Simulation summary

With LAK on r2SCAN geometries, we obtain for an O atom (bonded to 1 In and 2 Ga; 3.57 Å from the defect) at an O vacancy (charge +2; the missing O was bonded to 1 In, 1 Ga and 1 Zn; nearest metals Ga at 2.3 Å, In at 2.5 Å, Zn at 2.7 Å, Ga at 2.7 Å and Ga at 3.2 Å) in InGaZnO4 (amorphous) (remark: such values missed their lab check; a learned potential made the glass) a ¹⁷O C_Q of 3.61 MHz.

With HSE06 on r2SCAN geometries, we obtain for an O atom (bonded to 1 In and 2 Zn; 3.29 Å from the defect) at interstitial H (charge -1; as H on metal; nearest metals Zn at 1.6 Å, In at 2.1 Å, Ga at 2.7 Å, In at 2.8 Å and In at 3.3 Å) in amorphous In-Ga-Zn-O (In:Ga:Zn = 2:2:1) (remark: such values missed their lab check; a learned potential made the glass; usually not the lowest form at this charge; includes a lasting rearrangement of the glass) a ¹⁷O C_Q of 4.27 MHz.

With LAK on r2SCAN geometries, we obtain for an O atom (bonded to 1 In, 1 Ga and 1 Zn; 2.67 Å from the defect) at interstitial H (charge -1; as a hydroxyl; nearest metals Ga at 2.4 Å, In at 2.7 Å, In at 2.9 Å, Zn at 2.9 Å and In at 3.1 Å) in amorphous In-Ga-Zn-O (In:Ga:Zn = 2:1:1) (remark: such values missed their lab check; a learned potential made the glass; the structure isn't a minimum in HSE06; it may ionize in a larger cell; metals trap two of the electrons, and in HSE06 such forms are almost never as stable as charge +1; includes a lasting rearrangement of the glass) a ¹⁷O C_Q of 5.28 MHz.

With LAK on r2SCAN geometries, we obtain for an O atom (bonded to 3 In; 3.66 Å from the defect) at an O vacancy holding one H (charge +1; as H on metal; the missing O was bonded to 4 In and 1 Zn; nearest metals Zn at 1.9 Å, In at 2.4 Å, In at 2.6 Å, In at 2.8 Å and In at 2.8 Å) in amorphous In-Zn oxide (In:Zn = 5:1) (remark: such values missed their lab check; a learned potential made the glass) a ¹⁷O C_Q of 5.20 MHz.

Calculations on an O atom (bonded to 3 In and 1 Zn; 2.85 Å from the defect) at an O vacancy holding one H (charge -1; as H on metal; the missing O was bonded to 1 In and 2 Ga; nearest metals Ga at 2.0 Å, In at 2.1 Å, Ga at 2.2 Å, Ga at 2.6 Å and Ga at 3.4 Å) in amorphous In-Ga-Zn-O (In:Ga:Zn = 2:3:1) with DFT (r2SCAN) (remark: such values missed their lab check; a learned potential made the glass; it may ionize in a larger cell; metals trap two of the electrons, and in HSE06 such forms are almost never as stable as charge +1) yield a ¹⁷O C_Q of -1.16 MHz and an asymmetry parameter η of the electric field gradient tensor of 0.78.

Calculations on an O atom (bonded to 1 In, 1 Ga and 2 Zn; 3.71 Å from the defect) at an O vacancy holding one H (charge +1; as H on metal; the missing O was bonded to 1 In, 1 Ga and 2 Zn; nearest metals Ga at 1.8 Å, Zn at 1.9 Å, In at 2.4 Å, Zn at 2.6 Å and Ga at 3.6 Å) in amorphous In-Ga-Zn-O (In:Ga:Zn = 1:3:2) with LAK on r2SCAN geometries (remark: such values missed their lab check; a learned potential made the glass) yield a ¹⁷O C_Q of -2.61 MHz.

Calculations on an O atom (bonded to 3 In and 1 Zn; 3.11 Å from the defect) at an O vacancy holding one H (charge -1; as H on metal; the missing O was bonded to 2 In and 2 Zn; nearest metals In at 1.3 Å, In at 1.7 Å, In at 2.8 Å, Zn at 3.8 Å and Ga at 3.8 Å) in amorphous In-Ga-Zn-O (In:Ga:Zn = 3:1:2) with HSE06 on r2SCAN geometries (remark: such values missed their lab check; a learned potential made the glass; metals trap two of the electrons, and in HSE06 such forms are almost never as stable as charge +1; the sign means little, as η is near 1) yield a ¹⁷O C_Q of 1.82 MHz.

With HSE06 on r2SCAN geometries, we obtain for an O atom (bonded to 3 Ga; 3.86 Å from the defect) at interstitial H (charge +1; as a hydroxyl; nearest metals Ga at 2.5 Å, Zn at 2.5 Å, In at 3.0 Å, Ga at 3.4 Å and In at 3.4 Å) in amorphous In-Ga-Zn oxide (In:Ga:Zn = 1:4:1) (remark: such values missed their lab check; a learned potential made the glass) a ¹⁷O C_Q of 5.06 MHz.

Calculations on an O atom (bonded to 1 In, 1 Ga and 1 Zn; to 1 In, 1 Ga and 2 Zn without the defect; 3.15 Å from the defect) at an O vacancy (charge +2; the missing O was bonded to 2 In and 2 Zn; nearest metals Zn at 2.3 Å, In at 2.6 Å, Zn at 2.8 Å, In at 2.8 Å and Ga at 3.1 Å) in amorphous In-Ga-Zn-O (In:Ga:Zn = 5:1:3) with HSE06 on r2SCAN geometries (remark: such values missed their lab check; a learned potential made the glass; includes a lasting rearrangement of the glass) yield a ¹⁷O C_Q of 6.35 MHz.

With LAK on r2SCAN geometries, we obtain for an O atom (bonded to 3 In; 3.31 Å from the defect) at interstitial H (charge -1; as H on metal; nearest metals Zn at 1.7 Å, Zn at 1.8 Å, In at 2.4 Å, In at 3.2 Å and Ga at 3.2 Å) in amorphous In-Ga-Zn oxide (In:Ga:Zn = 4:2:3) (remark: such values missed their lab check; a learned potential made the glass; usually not the lowest form at this charge; includes a lasting rearrangement of the glass) a ¹⁷O C_Q of 5.16 MHz.

Calculations on an O atom (bonded to 3 Ga; 2.68 Å from the defect) at an O vacancy holding two H (charge 0; as two H on metals; the missing O was bonded to 3 Ga; nearest metals Ga at 1.7 Å, Ga at 1.9 Å, Ga at 2.1 Å, Ga at 2.9 Å and Ga at 3.2 Å) in amorphous Ga2O3 with LAK on r2SCAN geometries (remark: such values missed their lab check; a learned potential made the glass) yield a ¹⁷O C_Q of 5.41 MHz.

With LAK on r2SCAN geometries, we obtain for an O atom (bonded to 2 In and 2 Zn; 2.90 Å from the defect) at an O vacancy holding two H (charge 0; as two H on metals; the missing O was bonded to 4 In; nearest metals In at 2.3 Å, In at 2.6 Å, In at 2.6 Å, In at 2.8 Å and Zn at 3.0 Å) in amorphous indium zinc oxide with an atomic In:Zn ratio of 1:2 (remark: such values missed their lab check; a learned potential made the glass) a ¹⁷O C_Q of -1.87 MHz.

Calculations on an O atom (bonded to 2 In and 1 Ga; to 3 In and 1 Ga without the defect; 3.92 Å from the defect) at an O vacancy (charge +2; the missing O was bonded to 4 In; nearest metals In at 2.1 Å, In at 2.2 Å, In at 2.5 Å, In at 2.7 Å and Ga at 3.7 Å) in amorphous indium gallium oxide with an atomic In:Ga ratio of 1:1 with LAK on r2SCAN geometries (remark: such values missed their lab check; a learned potential made the glass) yield a ¹⁷O C_Q of 3.52 MHz.

With HSE06 on r2SCAN geometries, we obtain for an O atom (bonded to 4 In; 3.47 Å from the defect) at interstitial H (charge -1; as H on metal; nearest metals In at 1.9 Å, In at 2.0 Å, Ga at 2.8 Å, Ga at 3.0 Å and In at 3.1 Å) in amorphous In-Ga-Zn-O (In:Ga:Zn = 10:1:1) (remark: such values missed their lab check; a learned potential made the glass; usually not the lowest form at this charge) a ¹⁷O C_Q of 2.38 MHz.

Calculations on an O atom (bonded to 1 In and 3 Zn; 2.92 Å from the defect) at an O vacancy holding two H (charge 0; as two H on metals; the missing O was bonded to 3 In; nearest metals In at 2.0 Å, In at 2.2 Å, In at 2.5 Å, Zn at 2.6 Å and In at 3.6 Å) in amorphous In-Ga-Zn-O (In:Ga:Zn = 3:1:1) with DFT (r2SCAN) (remark: such values missed their lab check; a learned potential made the glass) yield a ¹⁷O C_Q of 3.82 MHz and an asymmetry parameter η of the electric field gradient tensor of 0.82.

With HSE06 on r2SCAN geometries, we obtain for an O atom (bonded to 1 In and 4 Zn; to 1 In and 3 Zn without the defect; 3.31 Å from the defect) at an O vacancy holding one H (charge -1; as H on metal; the missing O was bonded to 1 In and 2 Zn; nearest metals Zn at 1.9 Å, Zn at 2.2 Å, In at 2.4 Å, In at 2.8 Å and Zn at 3.1 Å) in amorphous In-Ga-Zn-O (In:Ga:Zn = 2:1:3) (remark: such values missed their lab check; a learned potential made the glass; it may ionize in a larger cell; metals trap two of the electrons, and in HSE06 such forms are almost never as stable as charge +1) a ¹⁷O C_Q of -1.93 MHz.

With HSE06 on r2SCAN geometries, we obtain for an O atom (bonded to 3 In; to 3 In and 1 Zn without the defect; 2.60 Å from the defect) at an O vacancy (charge +2; the missing O was bonded to 4 In; nearest metals In at 2.1 Å, In at 2.3 Å, In at 2.6 Å, In at 2.7 Å and Zn at 3.0 Å) in amorphous In-Zn oxide (In:Zn = 1:1) (remark: such values missed their lab check; a learned potential made the glass; includes a lasting rearrangement of the glass) a ¹⁷O C_Q of 3.38 MHz.

With HSE06 on r2SCAN geometries, we obtain for an O atom (bonded to 2 In and 2 Zn at 1.94 to 2.45 Å) in amorphous In-Ga-Zn oxide (In:Ga:Zn = 2:1:2) (defect-free, quenched sample 1) (remark: such values missed their lab check; a learned potential made the glass; the sign means little, as η is near 1) a ¹⁷O C_Q of 0.90 MHz.

Calculations on an O atom (bonded to 4 In; 3.78 Å from the defect) at interstitial H (charge +1; as a hydroxyl; nearest metals In at 2.4 Å, In at 2.6 Å, In at 2.7 Å, Zn at 2.7 Å and In at 3.1 Å) in amorphous In-Ga-Zn-O (In:Ga:Zn = 4:1:1) with LAK on r2SCAN geometries (remark: such values missed their lab check; a learned potential made the glass) yield a ¹⁷O C_Q of -1.34 MHz.

With HSE06 on r2SCAN geometries, we obtain for an O atom (bonded to 1 In, 1 Ga and 2 Zn; 2.99 Å from the defect) at an O vacancy (charge 0; the missing O was bonded to 1 In, 2 Ga and 1 Zn; nearest metals Ga at 1.7 Å, Ga at 1.7 Å, Zn at 1.8 Å, In at 2.7 Å and Ga at 3.2 Å) in amorphous In-Ga-Zn-O (In:Ga:Zn = 1:3:6) (remark: such values missed their lab check; a learned potential made the glass) a ¹⁷O C_Q of 1.35 MHz.

Calculations on an O atom (bonded to 4 Zn; 3.34 Å from the defect) at an O vacancy holding one H (charge +1; as H on metal; the missing O was bonded to 4 Zn; nearest metals Zn at 1.8 Å, Zn at 1.9 Å, Zn at 1.9 Å, Zn at 2.7 Å and Ga at 3.8 Å) in amorphous gallium zinc oxide with an atomic Ga:Zn ratio of 1:5 with DFT (r2SCAN) (remark: such values missed their lab check; a learned potential made the glass; the sign means little, as η is near 1) yield a ¹⁷O C_Q of 2.00 MHz and an asymmetry parameter η of the electric field gradient tensor of 0.95.

Calculations on an O atom (bonded to 3 In; 2.83 Å from the defect) at an O vacancy holding one H (charge -1; as H on metal; the missing O was bonded to 3 In; nearest metals In at 2.1 Å, In at 2.4 Å, In at 2.5 Å, In at 3.2 Å and In at 3.6 Å) in In2O3 (amorphous) with HSE06 on r2SCAN geometries (remark: such values missed their lab check; a learned potential made the glass; it may ionize in a larger cell; metals trap two of the electrons, and in HSE06 such forms are almost never as stable as charge +1; includes a lasting rearrangement of the glass) yield a ¹⁷O C_Q of 4.60 MHz.